{"formula": "wurtzite AlN with Be on 16.7% of the cation sites and Ti on 16.7% of the cation sites", "case": "stress-free, one quasi-random Al32Be8Ti8N48 cell", "xc": "r2SCAN+rVV10", "mean Born effective charge of N, ⊥ c [e]": -2.65, "average Born effective charge of N along the c axis [e]": -2.87}
{"formula": "gallium zinc oxide (amorphous, 2 Ga per 1 Zn)", "case": "Zn atom (bonded to 3 O; to 4 O without the defect; 1.53 Å from the defect) at an O vacancy holding one H (charge -1; as H on metal; the missing O was bonded to 2 Ga and 1 Zn; nearest metals Ga at 1.4 Å, Zn at 1.5 Å, Ga at 2.1 Å, Zn at 3.1 Å and Ga at 3.3 Å)", "xc": "DFT (r2SCAN)", "remark": "such values missed their lab check; a learned potential made the glass; metals trap two of the electrons, and in HSE06 such forms are almost never as stable as charge +1", "⁶⁷Zn quadrupole coupling constant (C_Q) [MHz]": 15.4, "asymmetry parameter η of the electric field gradient tensor": 0.52}
{"formula": "gas-phase ion-pair formation e⁻ + AgCp → Ag⁺ + Cp⁻ + e⁻", "xc": "PBE0-D3(BJ)//ωB97X-D3(BJ)", "remark": "not checked against measurements", "E_th (thermochemical, 0 K) [eV]": 7.33}
{"formula": "reaction AlH2(acac)* → AlH(acac)* + H* on Al/Ir-terminated IrAl(110)", "case": "acac: acetylacetonate", "xc": "r2SCAN+rVV10//rev-vdW-DF2", "remark": "the same calculation in rev-vdW-DF2 missed its lab check", "transition-state energy relative to the gas-phase reactant [eV]": -4.13}
{"formula": "a-In–Ga–Zn–O with cation ratio In:Ga:Zn = 1:1:4", "case": "O atom (neighbours Zn at 1.94 Å (which has 4 O), Zn at 1.96 Å (4 O), Zn at 1.97 Å (4 O), Zn at 2.05 Å (5 O)), pristine structure from quench run 4", "xc": "DFT (r2SCAN)", "remark": "not checked against measurements; a learned potential made the glass", "initial-state ΔBE(O 1s) vs. the O mean in the defect-free film [eV]": -0.14}
{"formula": "rutile MgF2", "case": "C_i defect", "xc": "DD-RSH-CAM", "remark": "a lower state may be missing; this method missed its lab check", "highest stable defect charge state [e]": 4, "lowest thermodynamically stable charge state [e]": -4}
{"formula": "α-In2Se3 bilayer with inward-facing fourfold-coordinated sides along the AcBbA BcCaB → AcBbA CaAbC sliding path", "case": "stacking listed bottom to top, anions in uppercase", "xc": "HSE06-D3(BJ) on r2SCAN+rVV10 geometries", "remark": "not checked against measurements; a layer's own planes slip at some shifts, so it may keep its form only by symmetry", "Δ(V_vac,top − V_vac,bottom) [mV]": -2.6, "out-of-plane 2D switchable polarisation (magnitude of ΔP_z/2) [pC/m]": 0.012}
{"formula": "bare W(110)", "case": "C atom (bonded to 2 H and 2 C) of intact adsorbed (2,4-dimethylpentadienyl)(ethylcyclopentadienyl)ruthenium, coverage 0.88 per nm²", "xc": "r2SCAN ΔSCF on r2SCAN+rVV10 geometries", "remark": "not checked against measurements; partly dissociated, with a bond stretched by over 18%", "core-level C 1s binding-energy shift (relative to C bonded to 2 H and 2 C in gaseous Ru(EtCp)(dmpd), after adding the adsorbate-free surface's work function) [eV]": -0.53, "initial-state part of the C 1s shift (relative to C bonded to 2 H and 2 C in gaseous Ru(EtCp)(dmpd), after adding the adsorbate-free surface's work function) [eV]": 1.57, "final-state (screening) part of the C 1s shift (relative to C bonded to 2 H and 2 C in gaseous Ru(EtCp)(dmpd), after adding the adsorbate-free surface's work function) [eV]": -2.10}
{"formula": "am-HfO2 with a surface OH concentration of 6.7 per nm²", "case": "surface Hf atom (bonded to 6 O, and to I of the adsorbate; 3.1 Å below the adsorbate-free surface's top heavy atom) beside intact adsorbed HfI4, adsorbate coverage of 0.84 per nm²", "xc": "HSE06 ΔSCF on r2SCAN+rVV10 geometries", "remark": "its lab check passed, but had no case like this; one small patch, and a learned potential made the glass; its calibration, in a metal, may not carry over; less sure for a transition metal in a compound", "BE(Hf 4f7/2) relative to E_vac of the surface prior to adsorption (single-line experimental calibration) [eV]": 20.93}
{"formula": "SiMe3Cl adsorbed on bare monoclinic WO3(001)", "case": "0.92 intact molecules per nm²", "xc": "rev-vdW-DF2//r2SCAN+rVV10", "remark": "not checked against measurements", "adsorption energy E_ads (negative = exothermic) [eV]": -0.62}
{"formula": "zinc blende AlN with In on 16.7% of the cation sites", "case": "stress-free, one quasi-random Al40In8N48 cell", "xc": "HSE06 on r2SCAN+rVV10 geometries", "remark": "not checked against measurements", "VBM position with the wurtzite VBM as zero, anion-aligned [eV]": 0.00, "CBM relative to wurtzite CBM (aligned at the anions) [eV]": -0.25}
{"formula": "single Zn atom on freestanding 1T-PtS2 monolayer with two S vacancies at nearest sites on opposite faces", "xc": "r2SCAN+rVV10", "remark": "not checked against measurements; the empty opening is metastable; a trap on the path costs more to leave", "cross-layer diffusion barrier starting at the landing site [eV]": 0.77}
{"formula": "GeH3 + CH4 abstraction channel of the gas-phase GeH4 + CH3 reaction", "xc": "ωB97X-D3(BJ)", "298 K reaction entropy at 1 bar [J/(mol K)]": 3.3, "change in zero-point energy on reaction [kJ mol⁻¹]": 14.4}
{"formula": "gaseous RuMeF3", "case": "name: trifluoro(methyl)ruthenium", "xc": "B2GP-PLYP-D3(BJ)//ωB97X-D3(BJ)", "remark": "not checked against measurements; a ground state's spin is unsure", "vertical ionization potential [eV]": 10.12, "EA (vertical) [eV]": 2.11, "adiabatic electron affinity [eV]": 3.16}
{"formula": "otherwise clean Si0.5Ge0.5(001)-2×1 with its in-plane lattice constant fixed to that of Si (strain −2.0%)", "case": "reaction Ge2H5* → GeH2* + GeH3* (decomposition of an adsorbed fragment; the group's GeH3 moves to a surface Si atom that is two bonds from its site, and its Ge atom bonds to a surface Si atom that is bonded to its site) at the two atoms of one dimer (Si-Ge2H5 and Si-H), surface supercell of 2.36 nm²", "xc": "RPBE//r2SCAN+rVV10", "remark": "not checked against measurements; one random arrangement of the alloy", "ΔE_r (product at best site found) [eV]": -0.45}
{"formula": "pair of bare Cu(111) and, as its reference, amorphous SiO2 with 4.1 OH/nm²", "case": "initial uptake of methoxo(methyl)bis(methylcyclopentadienyl)hafnium after the inhibitor aniline (100 Pa; a full layer wherever it stays), partial pressure of the precursor: 10 Pa", "xc": "transition-state theory on optB88-vdW//r2SCAN+rVV10 (no better than guessing on published processes)", "remark": "r2SCAN+rVV10 missed its lab check on sticking probabilities; first steps on ideal surfaces, not a film's selectivity; one patch of a glass that a learned potential made; the limits are for a further step that takes 1 s or no time; the reference surface relaxed to a lower form; the slab has a lower form; this approach missed its lab check on selectivity; uptake on Cu(111) may be too low", "lower limit of log_10[R_uptake(Cu(111))/R_uptake(SiO2)] at 150 °C": -10.3, "lower limit of log_10[R_uptake(Cu(111))/R_uptake(SiO2)] at 250 °C": -9.7, "lower limit of log_10[R_uptake(Cu(111))/R_uptake(SiO2)] at 350 °C": -9.2, "upper end of the range of log10(rate on Cu(111) / rate on SiO2) for uptake at 150 °C": -2.1, "upper end of the range of log10(rate on Cu(111) / rate on SiO2) for uptake at 250 °C": -3.1, "upper end of the range of log10(rate on Cu(111) / rate on SiO2) for uptake at 350 °C": -3.6}
{"formula": "reaction SiBr* → Br* + Si* on Si-terminated HfSi(210) (axes b < c < a)", "xc": "rev-vdW-DF2", "remark": "not checked against measurements", "reaction energy for separately adsorbed reactants and products [eV]": -0.42}
{"formula": "the gas-phase reaction SbH2(NiPr2) → SbH + HNiPr2", "xc": "PBE0-D3(BJ)", "remark": "not checked against measurements; the products need a change of spin", "ΔH‡_298K for a single step [kJ mol⁻¹]": 153.4, "entropy change from reactants to transition state at 298 K and 1 bar, one step [J/(mol K)]": -4}
{"formula": "(100)-cut slab of θ-Al2O3 (C2/m) with 6 cationic layers and vacuum on both sides", "case": "orientation referred to a 11.8 Å × 2.9 Å × 5.6 Å cell, 2×1 periodic cell, after adsorption of 3 HF per 33 Å² on each face", "xc": "r2SCAN on r2SCAN+rVV10 geometries", "remark": "not checked against measurements; some molecules are loosely bound and turn easily; sensitive to the arrangement of H", "absolute electrostatic potential energy difference between the vacuum regions on either side of the slab [eV]": 0.00}
{"formula": "LaIrGe3", "sg": "I4mm", "case": "r2SCAN structure", "xc": "HSE06 + Boltzmann transport with a constant mean free path", "remark": "the same calculation in r2SCAN missed its lab check", "ordinary Hall coefficient for B ∥ a and ω_cτ ≪ 1 at 295 K (R_H < 0 for electrons) [×10⁻¹⁰ m³/C]": 1.83, "low-field ordinary Hall coeff. (295 K, B ∥ c, n-type negative) [×10⁻¹⁰ m³/C]": 2.49, "ordinary Hall effect (OHE) coefficient averaged over orientations at 295 K (weak field, negative for electrons) [×10⁻¹⁰ m³/C]": 2.05}
{"formula": "WF4 adsorbed on the Si-terminated (112) surface of tetragonal WSi2", "xc": "RPBE//rev-vdW-DF2", "remark": "the same calculation in rev-vdW-DF2 missed its lab check on binding energies; some starts fell apart, so it may be short-lived", "free energy of adsorption with harmonic vibrational contributions at 200 °C and 10 Pa [eV]": -0.43, "free energy of adsorption with harmonic vibrational contributions at 300 °C and 10 Pa [eV]": -0.17, "free energy of adsorption with harmonic vibrational contributions at 400 °C and 10 Pa [eV]": 0.09}
{"formula": "reaction Ru(EtCp)2* + O* → Ru(EtCp)* + cyclo[C(CH2CH3)(O)CHCHCHCH]* on Ru(0001) precovered with 5.0 O per nm²", "case": "A = 1.59 nm²", "xc": "r2SCAN+rVV10//rev-vdW-DF2", "remark": "the same calculation in rev-vdW-DF2 missed its lab check on clean surfaces' barriers; DFT didn't follow the whole path", "barrier height from the separately adsorbed reactants [eV]": 2.31}
{"formula": "Si4O5N2 glass", "case": "reaction Si-O + HF → Si-F + H-O of one molecule with one Si-O bond, TS, one site selected for a low TS, site geometry: d(Si–O) = 1.64 Å, ∠Si–O–Si = 125°, neighbors: 3 O + 1 N (attacked Si), 2 Si (leaving O)", "xc": "r2SCAN+rVV10", "remark": "a learned potential made the glass; the attacked bond doesn't fully break", "net atomic charge on the attacked Si (Bader) [e]": 3.23, "q_Bader(leaving O) [e]": -1.57, "Bader charge q of the F from the incoming molecule [e]": -0.81, "Bader charge q(H) of the transferred atom [e]": 0.71}
{"formula": "SnO2 (P42/mnm) with H on 2.08% of the O sites (1.1×10²¹ cm⁻³)", "case": "periodic array of neutral dopants, at the undoped r2SCAN lattice, no spin-orbit coupling", "xc": "LAK on r2SCAN geometries", "remark": "not checked against measurements", "electron–dopant scattering potential (rms matrix element × cell volume) for states 0.65 Å⁻¹ apart and 1.50 eV from the band edge [eV Å³]": 210}